| formula | system | method | remark | result |
|---|---|---|---|---|
| clean rutile TiO$_2$(110) | ordered monolayer of the carboxylic acid C12H25NO2 (R-COOH → RCOO* + H*, R = 11-aminoundecyl, H* on a surface anion), 1-molecule cell, 2.61 molecules/nm² | r²SCAN+rVV10 on rev-vdW-DF2 geometries | not checked against measurements; sensitive to the slab's thickness | ΔE$_{rxn}$ per molecule (vs uncoated surface + gas, negative if favourable) -2.85 eV |
| unmodified rhodium (111) | ordered monolayer of C6H6O (R-OH → RO* + ½ H2, R = phenyl), 2-molecule cell, 4.6 molecules/nm² | r²SCAN+rVV10 on rev-vdW-DF2 geometries | not checked against measurements | ΔE$_{rxn}$ per molecule (vs uncoated surface + gas, negative if favourable) -0.75 eV; bare-surface work function Φ$_0$ 5.25 eV |
| bare Cu(100) | ordered monolayer of the thiol C11H25NS (R-SH → RS* + ½ H2, R = 11-aminoundecyl), 3.94 molecules per nm², 1 per cell | r²SCAN+rVV10 on rev-vdW-DF2 geometries | not checked against measurements; without the metal adatoms that real thiolates bind | ΔE$_{rxn}$ per molecule (vs uncoated surface + gas, negative if favourable) -2.72 eV |
| bare RuAl(110) surface | ordered monolayer of the thiol C6H6S (R-SH → RS* + ½ H2, R = phenyl), 2-molecule cell, 3.19 molecules/nm² | rev-vdW-DF2 | not checked against measurements; r2SCAN+rVV10's magnetism here may be an artefact; a ring has leant over, and binds through its carbons | ΔE$_{rxn}$ per molecule (vs uncoated surface + gas, negative if favourable) -2.79 eV; grafting energy per unit area from the vapour onto the ungrafted surface (negative = favourable) -8.9 eV/nm² |
| bare Ag(111) | ordered monolayer of the alkyne C14H26 (R-C≡CH → RCC* + ½ H2, R = dodecyl), 3.97 molecules per nm², 2 per cell | r²SCAN+rVV10 on rev-vdW-DF2 geometries | not checked against measurements | ΔE$_{rxn}$ per molecule (vs uncoated surface + gas, negative if favourable) -1.17 eV; bare-surface work function Φ$_0$ 4.55 eV |
| bare GaN(10$\bar{1}$0) surface | ordered monolayer of the carboxylic acid C5H10O2 (R-COOH → RCOO* + H*, R = butyl, H* on a surface anion), 2-molecule cell, 2.43 molecules/nm² | optB88-vdW on rev-vdW-DF2 geometries | not checked against measurements | ΔE$_{rxn}$ per molecule (vs uncoated surface + gas, negative if favourable) -3.96 eV |
| bare wurtzite ZnO(10-10) | ordered monolayer of the carboxylic acid C12H24O3 (R-COOH → RCOO* + H*, R = 11-hydroxyundecyl, H* on a surface anion), 4.47 molecules per nm², 3 per cell | BEEF-vdW on rev-vdW-DF2 geometries | not checked against measurements | ΔE$_{rxn}$ per molecule (vs uncoated surface + gas, negative if favourable) -2.56 eV |
| bare AlN(10$\bar{1}$0) surface | ordered monolayer of the carboxylic acid C7H5F9O2 (R-COOH → RCOO* + H*, R = 1H,1H,2H,2H-perfluorohexyl, H* on a surface anion), 1-molecule cell, 3.24 molecules/nm² | r²SCAN+rVV10 on rev-vdW-DF2 geometries | not checked against measurements | ΔE$_{rxn}$ per molecule (vs uncoated surface + gas, negative if favourable) -5.44 eV |
| bare Al(111) | ordered monolayer of the amine C6H7N (R-NH2 → RNH2*, R = phenyl), 4.84 molecules per nm², 2 per cell | r²SCAN+rVV10 on rev-vdW-DF2 geometries | not checked against measurements; a thicker slab binds a little more weakly; not every molecule is bonded to the surface | ΔE$_{rxn}$ per molecule (vs uncoated surface + gas, negative if favourable) -0.84 eV |